DFT results

## tetragonal CaZrPt6 (#123), Ta_Zr, 1 in 4
PET-OMAD-S (machine-learned potential) results
substitutional energy: 0.95 eV

## hexagonal MoSSe (#187), Sb_Se, under +2% of biaxial strain in the (0001) plane, 1 in 8
LDA results
remark: doubtful: it includes the strain energy of another functional's geometry
substitutional energy: 1.99 eV

## Mg2TiGeO6 (R3), Si substituting for Ge, 1 in 4
PBE results
remark: doubtful: it includes the strain energy of another functional's geometry
substitutional energy: -2.84 eV

## trigonal NbSi5C6 (#156), P_C (site 4 of 6), 1 in 24
PBE results
remark: doubtful: it includes the strain energy of another functional's geometry
substitutional energy: 1.49 eV

## rhombohedral Sb (R-3m), As substituting for Sb, 1 in 32
PBEsol results
remark: doubtful: it includes the strain energy of another functional's geometry
substitutional energy: 0.09 eV

## rhombohedral Bi2FeAlO6 (#146), Pb_Bi (site 2 of 2), 1 in 6
TPSS results
remark: doubtful: it includes the strain energy of another functional's geometry
substitutional energy: 0.93 eV

## Ti3SnS8, Sc substituting for Ti in a sheet, 1 in 9
PET-OMat-S (machine-learned potential) results
substitutional energy: -0.36 eV

## hexagonal Ba4Nb2O9 (#176), La_Ba (site 3 of 3), 1 in 8
PBEsol results
remark: doubtful
substitutional energy: -0.58 eV

## rhombohedral ScIn3O6 (#146), Ca_Sc, 1 in 4
r²SCAN results
substitutional energy: 4.44 eV

## tetragonal TiTaC2 (#123), Zr_Ta, 1 in 8
PBE results
substitutional energy: -0.02 eV

## zinc-blende cadmium sulfide, Se_S, 1 in 16
AM05 results
substitutional energy: 0.12 eV

## cubic cesium platinum iodide (#225), Al_Pt, 1 in 4
r²SCAN results
substitutional energy: -1.33 eV

## A15 Mo3Si (Pm-3n), As substituting for Si, 1 in 8
PBEsol results
remark: doubtful: it includes the strain energy of another functional's geometry
substitutional energy: 1.13 eV

## tetragonal LaRuSi (#129), Ni_Ru, 1 in 8
PBE results
remark: doubtful: it includes the strain energy of another functional's geometry
substitutional energy: 0.15 eV

## diamond-cubic germanium, C_Ge, 1 in 32
PBEsol results
remark: doubtful: it includes the strain energy of another functional's geometry
substitutional energy: 2.15 eV

## rhombohedral HfTi4N5 (#166), Na_Hf, 1 in 4
r²SCAN results
substitutional energy: 1.51 eV

## GeSi2N4 (Imma), C substituting for N (next to 1 Ge and 3 Si), 1 in 16
r²SCAN results
substitutional energy: 3.83 eV

## trigonal Hf2ZrSe4Te2 (#156), I_Se (site 4 of 4), 1 in 16
rev-vdW-DF2 results
substitutional energy: 0.39 eV

## zeta′-Au5Sn, Sb_Sn, 1 in 4
PBEsol results
remark: doubtful
substitutional energy: 0.40 eV

## hexagonal WMoTe4 (#187), Se_Te (next to 3 W), 1 in 16
rVV10 results
substitutional energy: -0.63 eV

## rhombohedral CoAgAl4 (#166), Zn_Co, 1 in 4
PET-OMat-S (machine-learned potential) results
substitutional energy: 0.98 eV

## B11 ZrAg, Pd_Ag, 1 in 16
r2SCAN+D3(BJ)-ATM results
remark: doubtful: it includes the strain energy of another functional's geometry
substitutional energy: -1.14 eV

## trigonal Pt3Se4Te2 (#156), I_Te (site 1 of 2), 1 in 8
PBE results
remark: doubtful: it includes the strain energy of another functional's geometry
substitutional energy: 0.89 eV

## cubic aluminum nitride (#216), Se_N, 1 in 27
r²SCAN results
substitutional energy: 5.62 eV